DFT results

Task: estimate the scalar-relativistic r2SCAN result for an isolated He⁰–Ni⁰ atom pair (lowest electronic state found, spin-unrestricted) (remark: spin-contaminated, so the true ground state's may differ).
Answer: number of unpaired electrons (nα − nβ) at r = 1.3 Å 0.00 and number of unpaired electrons (nα − nβ) at r = 1.4 Å 0.00

Q: What does scalar-relativistic Hartree-Fock give for an isolated pair of neutral Ne and Ge atoms (lowest electronic state found, spin-unrestricted) (remark: unlike r2SCAN's)?
A: The number of unpaired electrons (nα − nβ) at r = 0.15 Å is 2 and the number of unpaired electrons (nα − nβ) at r = 0.7 Å is 4.

Q: What does scalar-relativistic MP2 give for an isolated Cu⁰–Tc⁰ atom pair (lowest electronic state found, spin-unrestricted) (remark: unlike r2SCAN's)?
A: The number of unpaired electrons (nα − nβ) at r = 0.35 Å is 0.00, the number of unpaired electrons (nα − nβ) at r = 0.5 Å is 0.00, the number of unpaired electrons (nα − nβ) at r = 1.8 Å is 6 and the number of unpaired electrons (nα − nβ) at r = 2 Å is 6.

Q: What does scalar-relativistic ωB97M-V give for an isolated Hf⁰–Re⁰ atom pair (lowest electronic state found, spin-unrestricted) (remark: unlike r2SCAN's)?
A: The number of unpaired electrons (nα − nβ) at r = 0.45 Å is 3, the number of unpaired electrons (nα − nβ) at r = 0.5 Å is 3 and the number of unpaired electrons (nα − nβ) at r = 2 Å is 3.

Task: estimate the scalar-relativistic MP2 result for an isolated Be⁰–Xe⁰ atom pair (lowest electronic state found, spin-unrestricted) (remark: unlike r2SCAN's).
Answer: number of unpaired electrons (nα − nβ) at r = 0.45 Å 0.00, number of unpaired electrons (nα − nβ) at r = 0.9 Å 0.00, number of unpaired electrons (nα − nβ) at r = 1 Å 0.00, number of unpaired electrons (nα − nβ) at r = 1.1 Å 0.00 and number of unpaired electrons (nα − nβ) at r = 1.6 Å 0.00

Q: What does scalar-relativistic Hartree-Fock give for an isolated Kr⁰–Lu⁰ atom pair (lowest electronic state found, spin-unrestricted) (remark: unlike r2SCAN's)?
A: The number of unpaired electrons (nα − nβ) at r = 1.1 Å is 5.

Q: What does scalar-relativistic ωB97M-V give for an isolated Kr⁰–Pt⁰ atom pair (lowest electronic state found, spin-unrestricted) (remark: unlike r2SCAN's)?
A: The number of unpaired electrons (nα − nβ) at r = 2.6 Å is 0.00.

Q: What does scalar-relativistic MP2 give for an isolated Cl⁰–Rb⁰ atom pair (lowest electronic state found, spin-unrestricted) (remark: unlike r2SCAN's)?
A: The number of unpaired electrons (nα − nβ) at r = 1.1 Å is 0.00.